Relaxed structures from a DFT study of interstitial Co in InAlP2 (P-4m2)

They can include metastable forms and reference structures, such as a clean host or a free molecule. Learned potentials proposed many of the starting structures, and made any amorphous part.

A periodic cell (Al12CoIn12P24, net moment 1 μB), relaxed in HSE06 with forces of up to 0.10 eV/Å left:
49
Lattice="-4.0164 -8.0328 -5.6938 4.0164 -8.0328 5.6938 -8.0328 4.0164 5.6938" pbc="T T T"
Co -3.491 -8.039 -3.267
Al -6.027 -6.013 -2.852
P -2.003 -12.047 -1.564
P -2.008 -4.027 -1.572
P -5.987 -8.024 -1.549
P -2.016 -8.016 -1.525
P -6.027 -4.016 -1.541
In -4.001 -12.044 -0.015
In -8.005 -8.031 0
In -8.033 -4.012 0.01
In -4.001 -4.017 -0.015
In -3.995 -8.029 0.052
P 0.005 -10.07 1.526
P -8.012 -6.023 1.548
P 0.003 -5.999 1.52
P -7.995 -1.997 1.533
P -3.996 -2.014 1.541
P -0.009 -14.023 1.557
P -4.002 -10.057 1.555
P -4.005 -6.002 1.561
P -0.003 -2.072 1.559
Al -1.99 -10.052 2.846
Al -6.012 -10.048 2.831
Al -10.018 -6.024 2.822
Al -6.01 -6.018 2.846
Al -1.99 -6.017 2.842
Al -10 -2.011 2.8
Al -5.999 -2.01 2.836
Al -1.999 -2.013 2.852
P -5.994 -12.058 4.111
P -5.993 -8.04 4.125
P -1.98 -8.033 4.129
P 1.998 -8.036 4.109
P -6.018 -4.013 4.143
P -2.004 -4.017 4.146
P -5.983 0.003 4.122
In -8.013 -8.042 5.643
In -8.011 0.001 5.624
In -3.985 -8.031 5.677
In 0.02 -8.039 5.693
In -8.013 -4.019 5.701
In -4.008 -4.02 5.694
P -4.015 -6.03 7.232
P 0.01 -6.023 7.222
P -4.012 -2.009 7.236
Al -6.025 -6.043 8.524
Al -1.995 -6.029 8.51
Al -6.026 -1.996 8.522
In -4.008 -4.034 11.29

A periodic cell (Al12CoIn12P24, charge -1), relaxed in HSE06 with forces of up to 0.18 eV/Å left:
49
Lattice="-4.0164 -8.0328 -5.6938 4.0164 -8.0328 5.6938 -8.0328 4.0164 5.6938" pbc="T T T"
Al -6.031 -6.015 -2.863
Al -2.016 -10.031 -2.831
P -2.018 -12.04 -1.551
P -6.04 -4.024 -1.622
P -2.007 -4.027 -1.591
P -6.026 -8.002 -1.527
P -2.012 -8.023 -1.549
In -4.006 -12.042 0.03
In -8.038 -8.017 0.018
In -4.012 -8.005 0.012
In -0.015 -8.012 0.03
In -7.95 -4.005 0.013
In -0.077 -3.981 0.03
In -4.035 -3.949 0.08
P 0.007 -14.031 1.538
P 0.016 -10.04 1.525
P -3.977 -10.017 1.552
P -8.032 -6.013 1.575
P -4.013 -5.993 1.559
P -0.003 -6.003 1.573
P -8.016 -2.002 1.555
P -4.023 -1.956 1.624
P -0.013 -1.972 1.57
Al -10.036 -1.998 2.844
Al -5.982 -10.044 2.851
Al -1.965 -9.999 2.876
Al 1.971 -10.012 2.888
Al -6.018 -6.016 2.865
Al -2.011 -5.991 2.871
Al -6.035 -1.979 2.893
Al -2.009 -1.973 2.887
Co -0.02 -11.416 3.327
P -6 -8.033 4.145
P -5.979 -12.049 4.16
P -2.025 -7.988 4.157
P 2.03 -7.999 4.156
P -6.032 -4.005 4.168
P -2.005 -3.988 4.168
P -6.058 0.024 4.196
In -8.004 -12.022 5.689
In 0.003 -8.06 5.667
In -8.025 -8.001 5.672
In -4.011 -8.005 5.728
In -4.019 -4.014 5.721
P -0.012 -6.045 7.227
P -4.032 -6.006 7.28
P -3.998 -1.995 7.261
Al -2.005 -6.022 8.551
Al -6.016 -1.993 8.551

A periodic cell (Al12CoIn12P24, charge +3, net moment 4 μB), relaxed in HSE06:
49
Lattice="-4.0164 -8.0328 -5.6938 4.0164 -8.0328 5.6938 -8.0328 4.0164 5.6938" pbc="T T T"
Co -4.021 -8.036 -2.845
Al -6.1 -5.946 -2.847
P -6.002 -8.035 -1.578
P -2.032 -8.033 -1.574
P -2.035 -12.084 -1.547
P -6.019 -3.999 -1.531
P -2.015 -3.99 -1.544
In -8.021 -3.999 0.012
In -4.018 -4.014 0.004
In -4.018 -8.034 0.168
P -7.999 -6.01 1.542
P -7.998 -1.993 1.535
P -4.037 -2.008 1.528
P 0.012 -14.084 1.58
P -4.015 -10.085 1.563
P -0.018 -10.081 1.567
P -4.025 -5.985 1.571
P -0.017 -5.989 1.561
P -0.005 -1.986 1.575
Al -6.023 -10.044 2.845
Al -9.964 -6.099 2.846
Al -2.094 -2.082 2.849
Al -6.017 -2.015 2.848
Al -9.947 -1.942 2.84
Al -2.021 -10.037 2.87
Al -6.024 -6.035 2.874
Al -2.025 -6.029 2.867
P -5.974 -12.052 4.125
P -5.999 -8.053 4.141
P -2.008 -8.032 4.137
P 1.959 -8.038 4.111
P -6.051 -4.017 4.139
P -5.971 0.015 4.113
P -2.03 -4.034 4.156
In -8.023 -7.966 5.601
In -7.999 -0.069 5.598
In -3.998 -8.017 5.693
In -0.019 -8.036 5.688
In -4.038 -4.032 5.7
In -0.024 -4.023 5.688
In -7.959 -4.022 5.769
In -4.076 -0.012 5.774
P -4.01 -6.026 7.238
P -0.009 -6.027 7.214
P -4.004 -2.033 7.241
Al -6.004 -6.027 8.513
Al -2.002 -6.01 8.513
Al -6.012 -2.017 8.519
In -4.018 -4.013 11.205

A periodic cell (Al12CoIn12P24, charge +2, net moment 3 μB), relaxed in DD-RSH-CAM:
49
Lattice="-4.0164 -8.0328 -5.6938 4.0164 -8.0328 5.6938 -8.0328 4.0164 5.6938" pbc="T T T"
Co -4.015 -8.035 -2.86
Al -6.09 -5.962 -2.849
P -2.032 -12.077 -1.552
P -6.05 -8.035 -1.55
P -2.022 -3.993 -1.551
P -1.977 -8.034 -1.542
P -6.022 -4.001 -1.543
In -8.021 -4.001 0.008
In -4.022 -4.015 0.003
In -4.016 -8.031 0.145
P 0.004 -14.031 1.542
P -8.004 -6.008 1.548
P -8.008 -1.997 1.544
P -4.035 -2.006 1.536
P -0.001 -2.038 1.538
P -4.016 -10.08 1.573
P -0.01 -10.073 1.564
P -4.02 -5.988 1.581
P -0.008 -5.993 1.562
Al -6.025 -10.043 2.849
Al -9.979 -6.085 2.847
Al -2.074 -2.076 2.843
Al -6.02 -2.016 2.848
Al -9.971 -1.949 2.843
Al -2.012 -10.038 2.861
Al -6.023 -6.028 2.871
Al -2.013 -6.03 2.861
P -5.978 -12.053 4.119
P -5.997 -8.044 4.136
P -2.007 -8.034 4.132
P 1.963 -8.037 4.106
P -6.041 -4.016 4.141
P -2.022 -4.035 4.149
P -5.983 0.008 4.116
In -8.023 -7.965 5.615
In -8.011 -0.07 5.61
In -3.997 -8.022 5.693
In -0.015 -8.034 5.687
In -4.029 -4.033 5.693
In -0.019 -4.02 5.688
In -7.955 -4.018 5.774
In -4.078 -0.013 5.766
P -4.014 -6.028 7.242
P -0.015 -6.026 7.224
P -4.008 -2.037 7.248
Al -6.012 -6.026 8.519
Al -2.007 -6.019 8.52
Al -6.018 -2.014 8.525
In -4.018 -4.014 11.231

A periodic cell (Al12CoIn12P24, charge +1, net moment 2 μB), relaxed in DD-RSH-CAM with forces of up to 0.31 eV/Å left:
49
Lattice="-4.0164 -8.0328 -5.6938 4.0164 -8.0328 5.6938 -8.0328 4.0164 5.6938" pbc="T T T"
Co -3.725 -8.037 -3.12
Al -6.045 -5.982 -2.851
P -2.005 -12.062 -1.565
P -5.981 -8.034 -1.577
P -2.002 -4.005 -1.561
P -1.949 -8.034 -1.511
P -6.018 -4.005 -1.543
In -8.009 -8.037 0.001
In -8.023 -4.01 0.005
In -4.001 -4.013 -0.007
In -3.986 -8.033 0.068
P -0.01 -13.98 1.531
P 0.008 -10.065 1.54
P -8.013 -6.024 1.539
P 0.009 -6.002 1.54
P -0.013 -2.088 1.529
P -8.021 -2.002 1.544
P -4.015 -2.008 1.535
P -3.998 -10.064 1.554
P -4.003 -6.003 1.556
Al -6.012 -10.045 2.825
Al -1.995 -10.045 2.847
Al -10.005 -6.057 2.836
Al -6.009 -6.024 2.838
Al -1.996 -6.028 2.845
Al -2.032 -2.053 2.839
Al -10.006 -1.977 2.84
Al -6.01 -2.013 2.829
P -5.983 -12.052 4.109
P -5.975 -8.038 4.107
P -1.989 -8.036 4.125
P 1.988 -8.033 4.101
P -5.993 -4.017 4.12
P -1.996 -4.032 4.14
P -5.964 0.001 4.101
In -7.992 -7.985 5.606
In -7.983 -0.05 5.604
In -3.987 -8.03 5.683
In 0.008 -8.033 5.686
In -7.927 -4.017 5.731
In -3.996 -4.025 5.688
In 0.012 -4.02 5.683
P -4.007 -6.028 7.235
P 0.007 -6.025 7.228
P -4 -2.014 7.229
Al -6.01 -6.033 8.518
Al -1.995 -6.025 8.512
Al -6.009 -2.002 8.514
In -4.009 -4.017 11.262

A periodic cell (Al12CoIn12P24, charge +3, net moment 4 μB), relaxed in DD-RSH-CAM:
49
Lattice="-4.0164 -8.0328 -5.6938 4.0164 -8.0328 5.6938 -8.0328 4.0164 5.6938" pbc="T T T"
Co -4.015 -8.034 -2.851
Al -6.089 -5.958 -2.85
P -2.021 -12.077 -1.554
P -2.016 -3.99 -1.552
P -6.048 -8.036 -1.54
P -1.974 -8.029 -1.541
P -6.019 -4.001 -1.534
In -8.027 -4.003 -0.018
In -4.017 -4.018 -0.003
In -4.016 -8.031 0.142
P -0.001 -14.032 1.541
P -4.031 -2.011 1.545
P 0 -2.036 1.54
P -4.005 -10.078 1.578
P -0.015 -10.067 1.566
P -8 -6.015 1.555
P -4.015 -5.986 1.588
P -0.012 -5.996 1.563
P -8.003 -1.986 1.553
Al -6.008 -10.049 2.841
Al 1.999 -10.042 2.835
Al 1.997 -6.03 2.837
Al -2.071 -2.082 2.841
Al -6.006 -2.013 2.849
Al -9.981 -1.941 2.847
Al -2.007 -10.043 2.861
Al -9.984 -6.087 2.852
Al -6.011 -6.028 2.864
Al -2.008 -6.029 2.855
P -5.994 -12.053 4.121
P -6.013 -8.047 4.129
P -2 -8.035 4.132
P 1.966 -8.036 4.102
P -6.05 -4.017 4.142
P -6.002 0.009 4.119
P -2.013 -4.04 4.155
In -8.028 -7.966 5.629
In -4.001 -8.016 5.648
In -8.021 -0.065 5.625
In -0.01 -8.039 5.683
In -4.029 -4.031 5.657
In -0.01 -4.018 5.684
In -4.079 -0.019 5.732
In -7.967 -4.016 5.78
P -0.009 -6.029 7.227
P -4.014 -6.029 7.265
P -4.009 -2.04 7.266
Al -1.99 -6.018 8.52
In -4.027 -4.016 11.243

A periodic cell (Al12CoIn12P24, net moment 1 μB), relaxed in DD-RSH-CAM with forces of up to 0.14 eV/Å left:
49
Lattice="-4.0164 -8.0328 -5.6938 4.0164 -8.0328 5.6938 -8.0328 4.0164 5.6938" pbc="T T T"
Co -3.92 -8.046 -2.874
Al -6.034 -5.996 -2.865
P -1.994 -12.058 -1.581
P -6.002 -8.036 -1.562
P -6.007 -4.012 -1.561
P -2.005 -4.015 -1.585
P -1.936 -8.039 -1.536
In -3.99 -12.055 -0.018
In -8.016 -4.011 -0.015
In -3.995 -4.013 -0.016
In -3.983 -8.03 0.07
P -0.005 -14 1.504
P 0.014 -10.049 1.545
P -7.996 -6.017 1.534
P 0.024 -6.005 1.547
P 0.012 -2.054 1.505
P -8.014 -2.006 1.534
P -4.003 -2.008 1.531
P -3.993 -10.066 1.55
P -3.985 -5.998 1.557
Al -6.006 -10.049 2.828
Al -1.989 -10.046 2.843
Al -9.99 -6.058 2.821
Al -5.997 -6.025 2.834
Al -1.98 -6.025 2.843
Al -10.008 -1.992 2.82
Al -6.006 -2.012 2.819
Al -2.01 -2.044 2.82
P -5.997 -12.056 4.114
P -5.981 -8.038 4.107
P -1.983 -8.036 4.116
P 2.002 -8.036 4.096
P -5.992 -4.013 4.114
P -1.981 -4.024 4.127
P -5.995 -0.001 4.101
In -8 -7.967 5.618
In -8.013 -0.055 5.616
In -3.985 -8.034 5.678
In 0.019 -8.033 5.678
In -7.935 -4.009 5.728
In -3.985 -4.025 5.673
In -4.031 -0.001 5.699
P -4.003 -6.029 7.23
P 0.01 -6.026 7.224
P -3.991 -2.02 7.226
Al -6.006 -6.031 8.517
Al -1.994 -6.024 8.511
Al -5.995 -2.008 8.518
In -4.012 -4.005 11.303

A periodic cell (Al12CoIn12P24, charge -1), relaxed in DD-RSH-CAM with forces of up to 0.12 eV/Å left:
49
Lattice="-4.0164 -8.0328 -5.6938 4.0164 -8.0328 5.6938 -8.0328 4.0164 5.6938" pbc="T T T"
Al -1.999 -10.009 -2.817
Al -6.043 -6.019 -2.828
P -2.027 -12.019 -1.544
P -6.019 -8.008 -1.533
P -2.017 -8.007 -1.537
P -6.069 -3.989 -1.528
P -1.946 -3.984 -1.521
In -4.019 -12.019 0.027
In -8.024 -8.009 0.019
In -4.015 -8.002 0.023
In -8.078 -3.991 0.061
In -4.007 -3.982 0.058
P -0.002 -14.074 1.558
P -4.025 -10.01 1.571
P -0.009 -9.975 1.559
P -8.026 -6.01 1.585
P -4.011 -6.003 1.577
P 0 -6.007 1.589
P -8.02 -1.966 1.58
P -4.007 -1.966 1.582
P 0.005 -1.961 1.591
Co 0.045 -12.001 2.893
Al -6.026 -10.007 2.865
Al -2.027 -9.99 2.871
Al 2.017 -9.991 2.87
Al -6.017 -5.998 2.871
Al -2.01 -5.993 2.874
Al 2.01 -5.997 2.875
Al -10.02 -1.992 2.87
Al -6.016 -1.979 2.868
Al -2.005 -1.979 2.875
P -6.018 -12.018 4.148
P -6.013 -8.004 4.162
P -2.017 -7.996 4.16
P 1.982 -7.996 4.155
P -6.003 -3.988 4.154
P -2.005 -3.987 4.156
P -6.019 0.028 4.159
In -8.039 -8.005 5.675
In -4.018 -7.993 5.725
In -0.014 -8 5.718
In -4.005 -3.985 5.723
In -8.023 -3.942 5.68
In -7.979 0.033 5.766
P -4.012 -5.989 7.277
P -0.004 -5.992 7.27
P -4.021 -1.979 7.276
Al -2.003 -5.999 8.561
In -4.024 -4.031 11.368

A periodic cell (Al12CoIn12P24, atomic moments summing to 1.1 μB), relaxed in r2SCAN:
49
Lattice="-4.0164 -8.0328 -5.6938 4.0164 -8.0328 5.6938 -8.0328 4.0164 5.6938" pbc="T T T"
Al -6.042 -6.044 -2.852
Al -2.015 -6.035 -2.853
Al -2.014 -10.043 -2.835
P -2.031 -12.054 -1.563
P -2.016 -8.039 -1.556
P -6.06 -4.039 -1.599
P -1.965 -4.033 -1.58
P -6.031 -8.026 -1.531
In -4.013 -12.043 0.024
In -8.043 -8.019 0.012
In -4.014 -8.03 0.008
In -0.006 -7.999 -0.002
In -8.019 -4.006 0.03
In -4.014 -3.981 0.095
In -0.019 -3.981 0.068
P -0.012 -14.02 1.544
P -0.013 -10.05 1.518
P -3.997 -10.027 1.56
P -8.036 -6.02 1.571
P -4.011 -6.021 1.562
P -0.001 -6.022 1.576
P -8.031 -1.994 1.564
P -4.026 -1.966 1.601
P -0.011 -1.96 1.576
Al -6.005 -10.039 2.839
Al -2.003 -9.987 2.894
Al 2.008 -10.016 2.88
Al -6.023 -6.018 2.857
Al -2.008 -6.001 2.87
Al -6.039 -1.987 2.88
Al -2.01 -1.992 2.879
Co -0.003 -11.514 3.254
P -5.994 -12.044 4.139
P -5.993 -8.033 4.13
P 2.014 -8.014 4.15
P -6.023 -4.008 4.149
P -2.022 -7.991 4.165
P -2.005 -3.998 4.158
P -6.06 0.012 4.179
In -8.025 -8.018 5.634
In -8.01 -12.021 5.684
In -4.018 -8.008 5.723
In -0.001 -8.036 5.686
In -4.016 -4.012 5.708
P -0.02 -6.033 7.246
P -4.011 -1.999 7.25
P -4.027 -6.005 7.267
Al -6.016 -2.006 8.544
Al -2.015 -6.026 8.553
